DFT results

r2SCAN+rVV10 run on hydroxylated α-cristobalite SiO₂(101) (single silanols, 4.9 OH/nm²), band of the C-C stretch of CH3 bonded to C (mixed with the rock of CH3 bonded to C; the higher in wavenumber of 2 such; 3 modes per cell) at the reacting site after the step O-H* + Hf(OiPr)4 → O-Hf(OiPr)3* + iPrOH, 1.6 nm² surface cell (remark: the product may have lower forms) finished: mean bond distance of the stretching bonds = 1.519 angstrom, Cartesian IFC between the bonded atoms in the bond direction = 18.3 eV/Å², contrib. of named motion to band = 55 %
r2SCAN+rVV10 run on hydroxylated m-HfO₂(-111) (2.3 terminal OH and 2.3 μ-OH per nm²), band of the Hf-O stretch of OH bonded to Hf (one mode per cell) at the reacting site before the step O-H* + O-Hf(OH)3* → (O)2Hf(OH)2* + H2O (earlier: HfCl4 binds at O-H and loses Cl as HCl, then H2O replaces the grafted group's Cl with OH, releasing HCl (three times)), 1.3 nm² surface cell finished: mean bond distance of the stretching bonds = 1.919 angstrom, Cartesian IFC between the bonded atoms in the bond direction = 24.7 eV/Å², contrib. of named motion to band = 63 %
rev-vdW-DF2 run on β-Si₃N₄(0001) covered with NH₂ (6.0 nm⁻²) and NH (6.0 nm⁻²), band of the antisymmetric C-H stretch of CH2 bonded to C and Si (one mode per cell) at the reacting site after the step N-H* + Si(nPr)(OMe)3 → N-Si(nPr)(OMe)2* + MeOH, 1.5 nm² surface cell (remark: the product may have lower forms) finished: mean bond distance of the stretching bonds = 1.108 angstrom
r2SCAN+rVV10 run on Si(100)-(2×1), with one OH and one H on each dimer, and every OH on the same side of the row, band of the symmetric Si-O stretch of O bonded to two Si (mixed with the symmetric Si-C stretch of CH3 bonded to Si; one mode per cell) at the reacting site after the step O-H* + SiMe3(NMe2) → O-SiMe3* + HNMe2, 1.2 nm² cell (remark: the product may have lower forms) finished: mean bond distance of the stretching bonds = 1.652 angstrom, Cartesian IFC between the bonded atoms in the bond direction = 22.3 eV/Å², contrib. of named motion to band = 57 %
r2SCAN+rVV10 run on amorphous InGaZnO₄ with a surface OH density of 6.9 nm⁻², band of the Ga-O stretch of OH bonded to Ga (the higher in wavenumber of 2 such; one mode per cell) at the reacting site before the step O-H* + AlMe3 → O-AlMe2* + CH4, 1.2 nm² surface cell (remark: one small patch, and a learned potential made the glass) finished: mean bond distance of the stretching bonds = 1.789 angstrom, Cartesian IFC between the bonded atoms in the bond direction = 19.8 eV/Å²
rev-vdW-DF2 run on hydroxylated α-Al2O3(0001), with 15.3 bridging OH per nm², band of the O-H stretch of hydrogen-bonded OH bonded to two Al (one mode per cell) at the reacting site after the step O-H* + RuCp2 → O-Ru(C5H5)* + CpH, 1.4 nm² cell (remark: the product may have lower forms) finished: mean bond distance of the stretching bonds = 0.973 angstrom
rev-vdW-DF2 run on Ir(111) with no preadsorbed species, band of the antisymmetric Mo-Cl stretch of Cl bonded to Ir and Mo (one mode per cell) at the reacting site after the step MoOCl4 → MoOCl3* + Cl*, 1.0 nm² surface cell (remark: the product may have lower forms) finished: mean bond distance of the stretching bonds = 2.395 angstrom
rev-vdW-DF2 run on Mo(110) with no preadsorbed species, band of the symmetric C-H stretch of CH3 bonded to three Mo (one mode per cell) at the reacting site before the step Me* → CH2* + H* (earlier: Me is adsorbed alone), 1.1 nm² surface cell finished: mean bond distance of the stretching bonds = 1.130 angstrom
rev-vdW-DF2 run on Ru(0001)-(2×2)-O (hcp hollow, 1/4 ML), band of the antisymmetric C-H stretch of CH3 bonded to N (the 2nd highest in wavenumber of 3 such; 2 modes per cell) at the reacting site after the step Hf(NMe2)4 → Hf(NMe2)3* + NMe2*, 1.0 nm² surface cell (remark: the product may have lower forms) finished: mean bond distance of the stretching bonds = 1.109 angstrom